Q: What does SevenNet-0 (machine-learned potential) give for Fe4PtNi3 (C2/m)?
A: The lowest optical phonon frequency at Γ (imaginary shown as negative) is 79.66 1/cm.

Q: What does DFT (PBEsol) give for NaMgScI$_{6}$ (P312)?
A: The lowest optical phonon frequency at Γ (imaginary shown as negative) is 32.33 1/cm, the direction-averaged optical dielectric constant is 4.599, the static refractive index n(0) averaged over directions is 2.144 and the Δn (n$_{e}$ − n$_{o}$) is -0.106.

Q: What does PET-OMat-S (machine-learned potential) give for SrSiVSbO8 (P3)?
A: The lowest optical phonon frequency at Γ (imaginary shown as negative) is 32.17 1/cm.

Task: estimate the rVV10 result for C14H12N2S4 (P-1) (at 8 GPa).
Answer: lowest optical phonon frequency at Γ (imaginary shown as negative) 77.81 1/cm

Task: estimate the PET-OMat-S (machine-learned potential) result for NbMo$_{2}$Si$_{3}$C$_{6}$ (P3m1).
Answer: lowest optical phonon frequency at Γ (imaginary shown as negative) -30.67 1/cm

Task: estimate the PET-OMat-S (machine-learned potential) result for Pd6CoSi7 (P4/mmm).
Answer: lowest optical phonon frequency at Γ (imaginary shown as negative) 21.75 1/cm

Task: estimate the DFT (PBEsol) result for MnIrCoAl (P4/nmm).
Answer: lowest optical phonon frequency at Γ (imaginary shown as negative) 100.8 1/cm

Task: estimate the PET-OMat-S (machine-learned potential) result for ZrTiMoPd (P4mm).
Answer: lowest optical phonon frequency at Γ (imaginary shown as negative) 112.2 1/cm

Task: estimate the SevenNet-0 (machine-learned potential) result for La$_{2}$AgSb$_{2}$O (C2/m).
Answer: lowest optical phonon frequency at Γ (imaginary shown as negative) 37.54 1/cm

Q: What does PET-MAD-S 1.6+D3(BJ) (machine-learned potential) give for AsS$_{3}$F (Pc)?
A: The lowest optical phonon frequency at Γ (imaginary shown as negative) is 52.07 1/cm.

Q: What does DFT (r2SCAN) give for ordered Al$_{0.75}$Ga$_{0.25}$N (P3m1)?
A: The lowest optical phonon frequency at Γ (imaginary shown as negative) is 138.7 1/cm.

Q: What does SevenNet-l3i5 (machine-learned potential) give for Co$_{4}$NiSi$_{5}$ (P4/m)?
A: The lowest optical phonon frequency at Γ (imaginary shown as negative) is 17.68 1/cm.

Task: estimate the DFT (PBEsol) result for CuAu-type In$_{0.5}$Ga$_{0.5}$P ((001) in-plane biaxial strain of +1.2%).
Answer: lowest optical phonon frequency at Γ (imaginary shown as negative) 80.16 1/cm

Q: What does Stillinger-Weber (force field) give for ordered Cd$_{0.5}$Hg$_{0.5}$Se$_{0.5}$Te$_{0.5}$ (R3m)?
A: The lowest optical phonon frequency at Γ (imaginary shown as negative) is 50.71 1/cm.

Task: estimate the r2SCAN+D3(BJ) result for C$_{8}$H$_{7}$BrO$_{2}$Ru (P-1) (pressure: 6 GPa).
Answer: lowest optical phonon frequency at Γ (imaginary shown as negative) 62.64 1/cm

Q: What does PET-OMat-S (machine-learned potential) give for Fe$_{2}$Ir (C2/m)?
A: The lowest optical phonon frequency at Γ (imaginary shown as negative) is 76.04 1/cm.

Task: estimate the DFT (PBEsol) result for CaAl$_{2}$S$_{4}$ (I422).
Answer: lowest optical phonon frequency at Γ (imaginary shown as negative) 74.10 1/cm, direction-averaged optical dielectric constant 5.277, static refractive index n(0) averaged over directions 2.297 and Δn (n$_{e}$ − n$_{o}$) 0.131

Task: estimate the PET-OMat-S (machine-learned potential) result for Ta$_{2}$SnTe$_{4}$ (Imm2).
Answer: lowest optical phonon frequency at Γ (imaginary shown as negative) 20.05 1/cm

Task: estimate the MACE-MPA-0 (machine-learned potential) result for ordered Sn$_{0.75}$Ge$_{0.25}$Se (P2/c).
Answer: lowest optical phonon frequency at Γ (imaginary shown as negative) -49.02 1/cm

Task: estimate the DFT (r2SCAN) result for RbNaMoF6 (P312) (remark: doubtful: the run may have ended in a false, metastable or unconverged electronic or spin state).
Answer: lowest optical phonon frequency at Γ (imaginary shown as negative) -887.4 1/cm

Q: What does MACE-MPA-0 (machine-learned potential) give for Mo$_{2}$Co$_{3}$Si$_{4}$ (Imm2)?
A: The lowest optical phonon frequency at Γ (imaginary shown as negative) is 126.8 1/cm.

Task: estimate the MACE-MPA-0 (machine-learned potential) result for Co$_{4}$Fe$_{2}$PtNi$_{3}$ (P4mm) (remark: doubtful: it relaxed to a cell whose proportions differ from the given one's by over 8%).
Answer: lowest optical phonon frequency at Γ (imaginary shown as negative) 73.70 1/cm

Q: What does SevenNet-l3i5 (machine-learned potential) give for Mg$_{2}$NbSb$_{3}$ (Cmcm)?
A: The lowest optical phonon frequency at Γ (imaginary shown as negative) is 17.86 1/cm.

Task: estimate the DFT (r2SCAN) result for SrTaNiAs$_{2}$ (I-4m2).
Answer: lowest optical phonon frequency at Γ (imaginary shown as negative) 68.37 1/cm

Q: What does DFT (PBEsol) give for TaIr$_{3}$ (R-3m)?
A: The lowest optical phonon frequency at Γ (imaginary shown as negative) is 106.8 1/cm.

Task: estimate the DFT (PBEsol) result for TiPtAg$_{2}$ (P2$_{1}$/m).
Answer: lowest optical phonon frequency at Γ (imaginary shown as negative) 69.49 1/cm

Q: What does MACE-MPA-0 (machine-learned potential) give for Mn$_{3}$FePt$_{2}$Ni$_{6}$ (Pmm2)?
A: The lowest optical phonon frequency at Γ (imaginary shown as negative) is 80.20 1/cm.

Task: estimate the PET-OMat-S (machine-learned potential) result for Fe3AlGe2 (P6/mmm).
Answer: lowest optical phonon frequency at Γ (imaginary shown as negative) 118.4 1/cm

Task: estimate the rVV10 result for Ge$_{8}$H$_{24}$N$_{6}$NiO$_{4}$ (P-1).
Answer: lowest optical phonon frequency at Γ (imaginary shown as negative) 32.54 1/cm

Task: estimate the SevenNet-0 (machine-learned potential) result for ordered Hg$_{0.4}$Zn$_{0.6}$Se$_{0.6}$Te$_{0.4}$ (R3m).
Answer: lowest optical phonon frequency at Γ (imaginary shown as negative) 19.78 1/cm

Task: estimate the PET-OMAD-S (machine-learned potential) result for PbCd$_{2}$Se$_{2}$Te (Immm).
Answer: lowest optical phonon frequency at Γ (imaginary shown as negative) -66.88 1/cm

Q: What does SevenNet-l3i5 (machine-learned potential) give for Zr$_{5}$Se$_{4}$ (I4/m)?
A: The lowest optical phonon frequency at Γ (imaginary shown as negative) is 76.00 1/cm.